First-principles data

Compound & Case & Functional & Remark & Result \\
\hline
Si(100)-(2×1), with one Cl on each dimer atom & one impact of a neutral 75 eV Ar atom, incident along the normal, aimed at a point 0.1 Å from the middle of the widest gap between the top atoms, on a line that passes 1.90 Å from Si 1.2 Å below the top and 0.15 Å from Si 2.5 Å below the top, slab at 0 K, depths below the host's highest atom, negative above it & r2SCAN molecular dynamics & the slab is thin for this impact; one trajectory, not a mean & projectile depth position (t = 0.7 fs) -4.61 Å; projectile depth position (t = 4.1 fs) -3.96 Å; projectile depth position (t = 7.5 fs) -3.31 Å; projectile depth position (t = 10.9 fs) -2.66 Å; projectile depth position (t = 14.4 fs) -2.01 Å; projectile depth position (t = 17.8 fs) -1.36 Å \\
a-SiO2 with F (reconstructed) & one impact of a neutral 25 eV Ar atom, impinging along the normal, aimed 0.1 Å from the highest Si, with the line 0.89 Å from an F atom 0.8 Å over the top and 0.10 Å from an Si atom 0.4 Å under the top, surface at 0 K, depths below the host's highest atom (above it negative) & r2SCAN molecular dynamics & one trajectory, not a mean; a learned potential made the glass & projectile depth position (t = 42.8 fs) -0.97 Å; projectile depth position (t = 62.5 fs) -1.14 Å; projectile depth position (t = 80.1 fs) -1.48 Å; projectile depth position (t = 97.7 fs) -1.83 Å \\